Simulation summary

## AuSbTe2 (space group R3m)
DFT-PBE results
volume: 36.7 Å³ per atom

## SnBaGe3O9 (space group P-6c2), under 16 GPa
DFT-PBEsol results
calculated band gap: 3.53 eV

## cubic perovskite CaTlF3
DFT-r2SCAN results
lowest optical phonon at the zone centre (negative if imaginary): -51.64 cm⁻¹

## HgMg2SeTe2 (space group I-4m2), +1.2% (001) biaxial strain
DFT-PBE results
lowest optical phonon at the zone centre (negative if imaginary): 28.45 cm⁻¹